W [Im-3m], Ar randomly substituted for W, concentration of 3.0 per 100 host sites by PBEsol => typical dNN(Ar–Ar) 5.20 Å, typical nearest-neighbor distance from Ar to W 2.65 Å, typical dNN(W–W) 2.70 Å